Calculated properties

| Crystal | Space group | Functional | Remark | Result |
|---|---|---|---|---|
| PrO(NO3) | Aem2 | HSE06 | 4f levels left out | calculated direct gap E$_g$^dir 4.86 eV |
| fluoroperovskite cesium calcium fluoride | - | HSE06 | - | calculated direct gap E$_g$^dir 9.24 eV |
| TiSn$_2$O$_6$ | P4$_2$/mnm | HSE06 | - | calculated direct gap E$_g$^dir 3.58 eV; calculated density 6.15 g/cc; decomposition energy ΔE$_d$ (compound minus competing phases) 39 meV atom⁻¹ |
| Sr$_3$Al$_3$N$_5$ | P-1 | HSE06 | - | calculated direct gap E$_g$^dir 3.58 eV; calculated E$_{gap}$ with SO coupling 3.38 eV; calculated density 4.29 g/cc; decomposition energy ΔE$_d$ (compound minus competing phases) -3 meV atom⁻¹ |
| GaGeSe | R-3m | r2SCANh | - | calculated direct gap E$_g$^dir 1.24 eV; calculated density 4.95 g/cc; decomposition energy ΔE$_d$ (compound minus competing phases) 7 meV atom⁻¹ |
| HgSnS$_3$ | C222$_1$ | HSE06 | - | calculated direct gap E$_g$^dir 2.06 eV; calculated E$_{gap}$ with SO coupling 2.05 eV |
| CdMnAl$_4$Se$_8$ | P-4 | HSE06 | - | calculated direct gap E$_g$^dir 3.19 eV |
| Ba$_2$BiSbO$_6$ | R-3 | HSE06 | - | calculated direct gap E$_g$^dir 4.00 eV |